With DFT (LDA), we obtain for Ga1 In2 N3 (Cmc21) a calculated minimum direct energy gap of 0.280 eV. Calculations on the S3 Sn1 Sr1(0 1 0) surface (Pnma) (t_film = 3.9 Å) with DFT-PBEsol yield a calculated minimum direct energy gap of 2.589 eV. With DFT (LDA), we obtain for the C4 K1 Y1(0 1 0) surface (C2/m) (t_film = 9.7 Å) a calculated minimum direct energy gap of 2.354 eV. With HSE06@PBE, we obtain for an isolated sheet of Bi1 S3 Sb3 Te3 (Cm) (1L) a calculated minimum direct energy gap of 1.432 eV. With HSE06@PBE, we obtain for an isolated sheet of Ga1 In1 Se2 (P-3m1) (2-layer slab) a calculated minimum direct energy gap of 1.861 eV. With PBE+D3(BJ), we obtain for an isolated sheet of zirconium disulfide (ZrS2) (P-3m1) (2-layer slab) a calculated minimum direct energy gap of 1.646 eV. With DFT-PBE, we obtain for reidite (zirconium silicate) (I41/a) a calculated minimum direct energy gap of 4.310 eV. With DFT-HSE06, we obtain for ScAlN2 (P3m1) a calculated minimum direct energy gap of 4.647 eV. Calculations on an isolated sheet of In2 S1 Se1 (P-3m1) (1L) with PBE+D3(BJ) yield a calculated minimum direct energy gap of 1.815 eV. Calculations on the hexagonal germania(0001) surface (t_film = 7.5 Å) with DFT (LDA) yield a calculated minimum direct energy gap of 2.843 eV. Experimentally, bulk GeO2 (hexagonal, quartz type, P3121) has a band gap of 6.6 eV. With DFT-HSE06, we obtain for the Bi2 S3 Sb2 Te3(0 1 0) surface (Cm) (t_film = 6.2 Å) (remark: doubtful: the cell's symmetry or starting geometry may have kept it from a lower structure) a calculated minimum direct energy gap of 0.675 eV. With HSE06@PBE, we obtain for monoclinic sodium hydroxide a calculated minimum direct energy gap of 4.826 eV.